Simulation summary

La₄PtCu₃ (Pmm2); DFT-r2SCAN; formation energy -0.43 eV/atom
SnTa₃S₆ (P6₃/mcm); r²SCAN+rVV10; density ρ 6.80 g/cc; decomposition energy (negative if stable) -23 meV per atom; cohesive energy 5.84 eV/atom; total density of states (TDOS) at EF 0.25 per eV per atom
Cr₂GaC MAX phase(101̄2); DFT-PBEsol; surface energy per unit area 2.26 J/m2
Ni₅Cu₄ (I4/mmm); DFT-r2SCAN; density ρ 9.30 g/cc; decomposition energy (negative if stable) 58 meV per atom; cohesive energy 4.26 eV/atom; total density of states (TDOS) at EF 0.95 per eV per atom
Sr₇ZrSi₆O₂₁ (R3̄); DD-r²SCANH with spin-orbit coupling; energy by which the lowest direct gap exceeds the band gap with the DD-r2SCANH functional 0.00 eV
eta2-CuAl(313̄); DFT-PBEsol; surface energy per unit area 1.46 J/m2
Ca₄Ta₆O₁₉ (I23); DFT-HSE06; calculated minimum vertical gap between the valence and conduction bands 4.35 eV; calculated energy gap including spin-orbit interaction 4.36 eV; density ρ 6.46 g/cc; decomposition energy (negative if stable) 103 meV per atom
RbInTe₂ (I4̄2d); DFT-r2SCAN; V/N 42.2 Å^3/atom
Ca₂Ir₃O₈ (C2/m); DFT-HSE06; calculated VBM–CBM gap 1.45 eV
TaMnAl (Cmcm); DFT-r2SCAN; formation energy -0.32 eV/atom
Mg₅ZnO₆ (C2/m); QSGW with the vertex; bandgap Eg (QSGW + vertex) 7.49 eV; Eg^dir (QSGW + vertex) 8.00 eV
SiPN3 (Cc); r²SCAN+rVV10; density ρ 3.03 g/cc; decomposition energy (negative if stable) 6 meV per atom; cohesive energy 5.41 eV/atom